A free-standing 1.2 nm diameter [110] nanowire of PtAl [P213] (54 atoms per repeat, as Al27Pt27) was studied in RPBE on rescaled r2SCAN geometries (remark: not checked against measurements), where its energy per atom relative to the bulk crystal at 0 K equals 0.510 eV per atom and its energy relative to bulk, normalised to the nominal surface area (T = 0 K) equals 1.65 J m⁻².
An unsupported (110) film with a thickness of 1.48 nm, made of cubic ruthenium aluminide (RuAl) [No. 221] (7-layer slab) was studied in PBEsol on rescaled r2SCAN geometries (remark: not checked against measurements), where its energy per atom relative to the bulk crystal at 0 K equals 0.283 eV per atom and its energy relative to bulk, normalised to the nominal surface area (T = 0 K) equals 2.53 J m⁻².
An unsupported (0001) film with a thickness of 0.19 nm, made of hexagonal palladium silicide (Pd₂Si) [No. 189] (1 atomic layer, both faces Pd/Si-terminated and cut 1.75 Å above the next Pd/Si layer) was studied in RPBE on rescaled r2SCAN geometries (remark: not checked against measurements), where its formation energy per atom relative to the bulk compound at 0 K (chemical potential of excess atoms taken from silicon in the diamond structure) equals 1.108 eV per atom and its excess energy per unit nominal surface area at 0 K with diamond-structure silicon as the reference for surplus atoms equals 1.19 J m⁻².
An unsupported (111) film with a thickness of 0.41 nm, made of cubic copper (Cu) [No. 225] (2-layer slab) was studied in DFT-r2SCAN (remark: not checked against measurements), where its energy per atom relative to the bulk crystal at 0 K equals 0.530 eV per atom and its energy relative to bulk, normalised to the nominal surface area (T = 0 K) equals 1.53 J m⁻².
Within r2SCAN on rescaled PBEsol geometries, a freestanding 0.46-nm-diameter nanowire oriented along the [21̄1̄0] direction of hexagonal cobalt (Co) [No. 194] (4 atoms per unit cell) (remark: not checked against measurements) is found to have an energy per atom relative to the bulk crystal at 0 K of 1.530 eV per atom and an energy relative to bulk, normalised to the nominal surface area (T = 0 K) of 2.70 J m⁻².
Within PBEsol on rescaled r2SCAN geometries, a free-standing 0.48 nm diameter [100] nanowire of Mo3Al [Pm-3n] (6 atoms per repeat, as Al2Mo4) (remark: not checked against measurements) is found to have an energy per atom relative to the bulk crystal at 0 K (excess atoms referenced to Al metal) of 2.202 eV per atom and an excess energy per unit nominal surface area at 0 K with metallic aluminum as the reference for surplus atoms of 2.85 J m⁻².
Within PBEsol on rescaled r2SCAN geometries, an unsupported (100) film with a thickness of 0.71 nm, made of cubic cobalt disilicide (CoSi₂) [No. 225] (5-layer slab, Si-terminated on both sides) (remark: not checked against measurements) is found to have a formation energy per atom relative to the bulk compound at 0 K (chemical potential of excess atoms taken from silicon in the diamond structure) of 0.395 eV per atom and an excess energy per unit nominal surface area at 0 K with diamond-structure silicon as the reference for surplus atoms of 1.79 J m⁻².
Within PBEsol on rescaled r2SCAN geometries, a freestanding 0.83-nm-diameter nanowire oriented along the [110] direction of cubic tantalum (Ta) [No. 229] (14 atoms per unit cell) (remark: not checked against measurements) is found to have an energy per atom relative to the bulk crystal at 0 K of 1.602 eV per atom and an energy relative to bulk, normalised to the nominal surface area (T = 0 K) of 2.99 J m⁻².
Within DFT-r2SCAN, a freestanding 1.07-nm-diameter nanowire oriented along the [0001] direction of hexagonal tantalum nitride (TaN) [No. 187] (24 atoms per unit cell, composition Ta₁₂N₁₂) (remark: not checked against measurements; magnetic here, unlike the bulk, perhaps spuriously) is found to have an energy per atom relative to the bulk crystal at 0 K of 0.707 eV per atom and an energy relative to bulk, normalised to the nominal surface area (T = 0 K) of 2.81 J m⁻².
An unsupported (110) film with a thickness of 0.67 nm, made of cubic molybdenum (Mo) [No. 229] (3-layer slab) was studied in PBEsol on rescaled r2SCAN geometries (remark: not checked against measurements), where its energy per atom relative to the bulk crystal at 0 K equals 0.929 eV per atom and its energy relative to bulk, normalised to the nominal surface area (T = 0 K) equals 3.23 J m⁻².
Within PBEsol on rescaled r2SCAN geometries, an unsupported (110) film with a thickness of 0.9 nm, made of cubic tungsten (W) [No. 229] (4-layer slab) (remark: not checked against measurements) is found to have an energy per atom relative to the bulk crystal at 0 K of 0.785 eV per atom and an energy relative to bulk, normalised to the nominal surface area (T = 0 K) of 3.57 J m⁻².
Within r2SCAN on rescaled PBEsol geometries, a free-standing 1.27 nm diameter [100] nanowire of CoAl [Pm-3m] (32 atoms per repeat, as Al16Co16) (remark: not checked against measurements) is found to have an energy per atom relative to the bulk crystal at 0 K of 0.574 eV per atom and an energy relative to bulk, normalised to the nominal surface area (T = 0 K) of 2.61 J m⁻².
Within PBEsol on rescaled r2SCAN geometries, a free-standing 3.08 nm thick (100) film of Ag [Fm-3m] (15 atomic layers) (remark: not checked against measurements) is found to have an energy per atom relative to the bulk crystal at 0 K of 0.075 eV per atom and an energy relative to bulk, normalised to the nominal surface area (T = 0 K) of 1.10 J m⁻².
Within PBEsol on rescaled r2SCAN geometries, a freestanding 1.31-nm-diameter nanowire oriented along the [111] direction of cubic scandium trialuminide (Al₃Sc) [No. 221] (56 atoms per unit cell, composition Al₄₂Sc₁₄) (remark: not checked against measurements) is found to have an energy per atom relative to the bulk crystal at 0 K of 0.550 eV per atom and an energy relative to bulk, normalised to the nominal surface area (T = 0 K) of 1.70 J m⁻².
An unsupported (110) film with a thickness of 3 nm, made of cubic iridium (Ir) [No. 225] (22-layer slab) was studied in PBEsol on rescaled r2SCAN geometries (remark: not checked against measurements), where its energy per atom relative to the bulk crystal at 0 K equals 0.197 eV per atom and its energy relative to bulk, normalised to the nominal surface area (T = 0 K) equals 3.34 J m⁻².
An unsupported (111) film with a thickness of 0.66 nm, made of cubic zirconium nitride (ZrN) [No. 225] (5-layer slab, Zr-terminated on both sides) was studied in DFT-r2SCAN (remark: not checked against measurements; magnetic here, unlike the bulk, perhaps spuriously), where its energy per atom relative to the bulk crystal at 0 K (excess atoms referenced to Zr metal) equals 0.426 eV per atom and its excess energy per unit nominal surface area at 0 K with metallic zirconium as the reference for surplus atoms equals 1.88 J m⁻².
Within RPBE on rescaled r2SCAN geometries, an unsupported (001) film with a thickness of 0.6 nm, made of orthorhombic platinum silicide (PtSi) [No. 62] (8-atomic-layer slab, Si-terminated on both sides, unrelaxed spacing of 0.66 Å to the subsurface Pt layer) (remark: not checked against measurements) is found to have an energy per atom relative to the bulk crystal at 0 K of 0.397 eV per atom and an energy relative to bulk, normalised to the nominal surface area (T = 0 K) of 1.23 J m⁻².
An unsupported (101̄0) film with a thickness of 0.56 nm, made of hexagonal molybdenum phosphide (MoP) [No. 187] (asymmetric slab of 4 atomic layers, P-terminated top surface) was studied in PBEsol on rescaled r2SCAN geometries (remark: not checked against measurements), where its energy per atom relative to the bulk crystal at 0 K equals 0.756 eV per atom and its energy relative to bulk, normalised to the nominal surface area (T = 0 K) equals 2.39 J m⁻².
A free-standing 1.28 nm diameter [110] nanowire of TaAs [I41md] (36 atoms per repeat, as Ta18As18) was studied in RPBE on rescaled r2SCAN geometries (remark: not checked against measurements; partly reconstructed from the ideal cut), where its energy per atom relative to the bulk crystal at 0 K equals 0.431 eV per atom and its energy relative to bulk, normalised to the nominal surface area (T = 0 K) equals 1.25 J m⁻².
A freestanding 0.77-nm-diameter nanowire oriented along the [001] direction of tetragonal molybdenum disilicide (MoSi₂) [No. 139] (27 atoms per unit cell, composition Mo₉Si₁₈) was studied in DFT-r2SCAN (remark: not checked against measurements), where its energy per atom relative to the bulk crystal at 0 K equals 1.007 eV per atom and its energy relative to bulk, normalised to the nominal surface area (T = 0 K) equals 2.31 J m⁻².
Within PBEsol on rescaled r2SCAN geometries, a free-standing 0.97 nm diameter [10-10] nanowire of WC [P-6m2] (36 atoms per repeat, as W18C18) (remark: not checked against measurements) is found to have an energy per atom relative to the bulk crystal at 0 K of 1.274 eV per atom and an energy relative to bulk, normalised to the nominal surface area (T = 0 K) of 4.80 J m⁻².
An unsupported (100) film with a thickness of 0.44 nm, made of cubic cobalt monosilicide (CoSi) [No. 198] (8 layers of atoms, each face ending in cobalt and silicon, cut 0.87 Å above the Co/Si layer beneath) was studied in RPBE on rescaled r2SCAN geometries (remark: not checked against measurements; the relaxation wasn't fully converged), where its energy per atom relative to the bulk crystal at 0 K equals 0.528 eV per atom and its energy relative to bulk, normalised to the nominal surface area (T = 0 K) equals 1.70 J m⁻².
A freestanding 0.83-nm-diameter nanowire oriented along the [100] direction of cubic rhodium (Rh) [No. 225] (15 atoms per unit cell) was studied in DFT-r2SCAN (remark: not checked against measurements; magnetic here, unlike the bulk, perhaps spuriously), where its energy per atom relative to the bulk crystal at 0 K equals 1.181 eV per atom and its energy relative to bulk, normalised to the nominal surface area (T = 0 K) equals 2.86 J m⁻².
An unsupported (100) film with a thickness of 2.87 nm, made of cubic nickel disilicide (NiSi₂) [No. 225] (21-layer slab, Si-terminated on both sides) was studied in PBEsol on rescaled r2SCAN geometries (remark: not checked against measurements), where its formation energy per atom relative to the bulk compound at 0 K (chemical potential of excess atoms taken from silicon in the diamond structure) equals 0.084 eV per atom and its excess energy per unit nominal surface area at 0 K with diamond-structure silicon as the reference for surplus atoms equals 1.49 J m⁻².
Within DFT-r2SCAN, an unsupported (112̄0) film with a thickness of 1.1 nm, made of hexagonal osmium (Os) [No. 194] (8-layer slab) (remark: not checked against measurements; the relaxation wasn't fully converged; magnetic here, unlike the bulk, perhaps spuriously) is found to have an energy per atom relative to the bulk crystal at 0 K of 0.702 eV per atom and an energy relative to bulk, normalised to the nominal surface area (T = 0 K) of 4.39 J m⁻².
Within DFT-r2SCAN, a free-standing 0.74 nm thick (100) film of RhAl [Pm-3m] (5 atomic layers, both faces Al-terminated) (remark: not checked against measurements; magnetic here, unlike the bulk, perhaps spuriously) is found to have an energy per atom relative to the bulk crystal at 0 K (excess atoms referenced to Al metal) of 0.369 eV per atom and an excess energy per unit nominal surface area at 0 K with metallic aluminum as the reference for surplus atoms of 1.67 J m⁻².
Within PBEsol on rescaled r2SCAN geometries, a freestanding 0.62-nm-diameter nanowire oriented along the [110] direction of tetragonal copper dialuminide (CuAl₂) [No. 140] (18 atoms per unit cell, composition Al₁₂Cu₆) (remark: not checked against measurements; run without spin, though it may be magnetic) is found to have an energy per atom relative to the bulk crystal at 0 K of 0.968 eV per atom and an energy relative to bulk, normalised to the nominal surface area (T = 0 K) of 1.67 J m⁻².
Within DFT-r2SCAN, a free-standing 0.46 nm thick (111) film of Al [Fm-3m] (2 atomic layers) (remark: not checked against measurements) is found to have an energy per atom relative to the bulk crystal at 0 K of 0.389 eV per atom and an energy relative to bulk, normalised to the nominal surface area (T = 0 K) of 0.91 J m⁻².
Within DFT-r2SCAN, a freestanding 0.6-nm-diameter nanowire oriented along the [110] direction of tetragonal titanium aluminide (TiAl) [No. 123] (indices of the four-atom cell, 5 atoms per repeat, as Al3Ti2) (remark: not checked against measurements; magnetic here, unlike the bulk, perhaps spuriously) is found to have an energy per atom relative to the bulk crystal at 0 K (excess atoms referenced to Al metal) of 1.260 eV per atom and an excess energy per unit nominal surface area at 0 K with metallic aluminum as the reference for surplus atoms of 1.89 J m⁻².
A free-standing 4.02 nm thick (100) film of TiN [Fm-3m] (19 atomic layers) was studied in RPBE on rescaled r2SCAN geometries (remark: not checked against measurements), where its energy per atom relative to the bulk crystal at 0 K equals 0.030 eV per atom and its energy relative to bulk, normalised to the nominal surface area (T = 0 K) equals 1.02 J m⁻².
Within DFT-r2SCAN, an unsupported (111) film with a thickness of 0.74 nm, made of cubic nickel monoaluminide (NiAl) [No. 221] (9-layer slab, Al-terminated on both sides) (remark: not checked against measurements) is found to have an energy per atom relative to the bulk crystal at 0 K (excess atoms referenced to Al metal) of 0.328 eV per atom and an excess energy per unit nominal surface area at 0 K with metallic aluminum as the reference for surplus atoms of 1.67 J m⁻².
A freestanding 1.04-nm-diameter nanowire oriented along the [110] direction of cubic gold (Au) [No. 225] (14 atoms per unit cell) was studied in DFT-r2SCAN (remark: not checked against measurements), where its energy per atom relative to the bulk crystal at 0 K equals 0.450 eV per atom and its energy relative to bulk, normalised to the nominal surface area (T = 0 K) equals 1.06 J m⁻².